{"formula": "Mn₂Fe (001)", "sg": "C2/c, monoclinic", "case": "5.9 Å film", "xc": "DFT-r2SCAN", "remark": "doubtful", "DOS near EF (about ±0.2 eV) [states/eV per atom]": 1.693}
{"formula": "CoPdP (100)", "sg": "P4/nmm, tetragonal", "case": "8.9 Å film", "xc": "TM", "DOS near EF (about ±0.2 eV) [states/eV per atom]": 0.538}
{"formula": "Li₂PtBr₆", "sg": "P3̄1m, trigonal", "case": "free-standing 2D crystal, 1 layer", "xc": "HSE06+D3", "theoretical band-gap energy [eV]": 3.18}
{"formula": "MgCoAs (010)", "sg": "Pnma, orthorhombic", "case": "5.9 Å film", "xc": "DFT-PBEsol", "electron work function [eV]": 4.20}
{"formula": "Cu₅Ge (100)", "sg": "C2/m, monoclinic", "case": "7.6 Å film", "xc": "HSE12s", "electron work function [eV]": 3.99}
{"formula": "InSnBr₃", "sg": "R3̄, rhombohedral", "xc": "DFT-PBEsol", "mh* (harmonic average over directions) [mₑ]": 0.557, "single-crystal elastic constant C11 [GPa]": 10.81, "single-crystal elastic constant C12 [GPa]": 11.53, "single-crystal elastic constant C13 [GPa]": 12.52, "single-crystal elastic constant C33 [GPa]": 17.30}
{"formula": "WTi2C2Si", "sg": "P3m1", "case": "neutral Si-on-W antisite (3-fold site), 48-atom cell, from the pure elements", "xc": "PET-OMAD-S (machine-learned potential)", "energy of formation [eV]": 1.68}
{"formula": "HfTaGaC", "sg": "P-3m1", "case": "(11-20) surface, 7.9 Å film", "xc": "DFT-r2SCAN", "DOS near EF (about ±0.2 eV) [states/eV per atom]": 0.491}
{"formula": "Zr₁₀Ga₃Sb₃", "sg": "P6̄2m, hexagonal", "case": "neutral missing Zr atom (v_Zr) (8-fold site), 32-atom cell", "xc": "DFT-r2SCAN", "DOS near EF (about ±0.4 eV) [states/eV per atom]": 0.613}
{"formula": "In2GaAlAs4", "sg": "R3m", "case": "neutral As vacancy (next to 3 Al and 1 Ga), 32-atom cell, from the pure elements", "xc": "DFT-PBEsol", "energy of formation [eV]": 3.46}
{"formula": "TlCdSbBr₆ (112̄0)", "sg": "P312, trigonal", "case": "14.3 Å film", "xc": "DFT (LDA)", "theoretical band-gap energy [eV]": 2.82}
{"formula": "NiV₂S₄", "sg": "C2/m, monoclinic", "xc": "DFT-r2SCAN", "a-axis length [angstrom]": 12.15, "unit cell dimension b [angstrom]": 3.232, "cell parameter along the c axis [angstrom]": 5.839, "calculated density [g/cc]": 4.654, "average distance from each atom to its closest neighbor [angstrom]": 2.316, "∠(a, c) of the conventional cell [°]": 116.0}
{"formula": "Sc₈AlInSe₂S₄", "sg": "C2/m, monoclinic", "xc": "PET-OMAD-S (machine-learned potential)", "ΔHf [eV per atom]": -1.46}
{"formula": "HfTiGe", "sg": "P-62m", "case": "(10-10) surface, 18.2 Å film", "xc": "DFT-HSE06", "theoretical band-gap energy [eV]": 0.00}
{"formula": "ScFe₆Ge₄ (0001)", "sg": "R3̄m, rhombohedral", "case": "19.6 Å film", "xc": "vdW-DF2", "remark": "not the ground state; doubtful: it includes the strain energy of another functional's geometry", "surface energy γ [J/m^2]": 1.00}
{"formula": "BaYAg₂ (110)", "sg": "P4/mmm, tetragonal", "case": "10.6 Å film", "xc": "MS-PBEl", "DOS near EF (about ±0.2 eV) [states/eV per atom]": 0.952}
{"formula": "Ti₃Ni₄", "sg": "R3̄, rhombohedral", "case": "Ta on the Ni site (Ta_Ni) (14-fold site), 1 in 16", "xc": "WC", "DOS near EF (about ±0.4 eV) [states/eV per atom]": 0.991}
{"formula": "RuAl₆Si₂ (101̄0)", "sg": "P6̄2m, hexagonal", "case": "11.7 Å film", "xc": "DFT-r2SCAN", "electron work function [eV]": 3.77}
{"formula": "TaNb₂W₅", "sg": "I4/mmm, tetragonal", "case": "Sc on the Ta site (Sc_Ta), 1 in 4", "xc": "DFT-r2SCAN", "substitutional energy [eV]": 1.52}
{"formula": "Ta₂NbIr", "sg": "P4₂/mmc, tetragonal", "case": "neutral antisite Ta on the Ir sublattice (Ta_Ir), 32-atom cell", "xc": "HSE12s", "DOS near EF (about ±0.4 eV) [states/eV per atom]": 0.461}
{"formula": "CaTi₂O₄", "sg": "Cmcm, orthorhombic", "case": "Se on the O site (Se_O) (next to 2 Ca and 3 Ti), 1 in 24", "xc": "DFT (LDA)", "remark": "doubtful: it includes the strain energy of another functional's geometry", "substitutional energy [eV]": 6.65}
{"formula": "Li₂RaGeSe₄", "sg": "I4̄2m, tetragonal", "xc": "LAK", "CBM effective mass [mₑ]": 0.42}
{"formula": "Cd₅HgS₃Se₃", "sg": "P3m1, trigonal", "case": "Al on the Cd site (Al_Cd) (site 1 of 5), 1 in 15", "xc": "r2SCAN+rVV10", "remark": "doubtful: it includes the strain energy of another functional's geometry", "substitutional energy [eV]": -0.04}
{"formula": "Ca₂Nb₃O₈", "sg": "C2/m, monoclinic", "case": "Sb on the Nb site (Sb_Nb) (site 2 of 2), 1 in 6", "xc": "r2SCAN+SOC", "remark": "doubtful: it includes the strain energy of another functional's geometry", "substitutional energy [eV]": 4.34}